r2SCAN+rVV10 run on OH–Si(111) with one OH on every atop site, band of the O-H stretch of hydrogen-bonded OH bonded to Si (one mode per cell) at the reacting site after the step O-H* + HfCl4 → O-HfCl3* + HCl, cell covering 1.2 square nanometres (remark: an idealized termination; the product may have lower forms; rough for a hydrogen-bonded group) finished: anharmonic wavenumber estimated from a Morse potential = 3325 cm⁻¹
r2SCAN+rVV10 run on α-cristobalite SiO₂(101) surface with 4.9 single silanol groups per nm², band of the O-H stretch of hydrogen-bonded OH bonded to Al and Si (one mode per cell) at the reacting site after the step O-SiMe3* + AlCl3 → O-AlCl2* + SiMe3Cl (earlier: SiMe3(NMe2) binds at O-H and loses NMe2 as HNMe2), cell covering 1.6 square nanometres (remark: such values missed their lab check in r2SCAN+rVV10; the product may have lower forms; rough for a hydrogen-bonded group) finished: anharmonic wavenumber estimated from a Morse potential = 3124 cm⁻¹
r2SCAN+rVV10 run on hydroxylated m-HfO₂(-111) surface (OH coverage: 2.3 nm⁻² terminal, 2.3 nm⁻² bridging), band of the O-H stretch of hydrogen-bonded OH bonded to two Hf (2 modes per cell) at the reacting site before the step O-H* + ZrCl4 → O-ZrCl3* + HCl, cell covering 1.3 square nanometres (remark: such values missed their lab check in r2SCAN+rVV10; rough for a hydrogen-bonded group) finished: anharmonic wavenumber estimated from a Morse potential = 2814 cm⁻¹
r2SCAN+rVV10 run on β-Si₃N₄(0001) with 6.0 NH₂/nm² and 6.0 NH/nm², band of the antisymmetric N-H stretch of weakly hydrogen-bonded NH2 bonded to Hf and Si (one mode per cell) at the reacting site before the step N-H* + N-HfCl3* → (N)2HfCl2* + HCl (earlier: HfCl4 binds at N-H and loses Cl as HCl), cell covering 1.5 square nanometres (remark: such values missed their lab check in r2SCAN+rVV10; rough for a hydrogen-bonded group) finished: anharmonic wavenumber estimated from a Morse potential = 3397 cm⁻¹
r2SCAN+rVV10 run on amorphous InGaZnO₄ surface with 6.9 OH groups per nm², band of the N-H stretch of hydrogen-bonded NH bonded to C and Si (one mode per cell) at the reacting site before the step O-SiH2(NHtBu)* + H2O → O-SiH2(OH)* + tBuNH2 (earlier: SiH2(NHtBu)2 binds at O-H and loses NHtBu as tBuNH2), cell covering 1.2 square nanometres (remark: such values missed their lab check in r2SCAN+rVV10; one small patch, and a learned potential made the glass; rough for a hydrogen-bonded group) finished: anharmonic wavenumber estimated from a Morse potential = 3138 cm⁻¹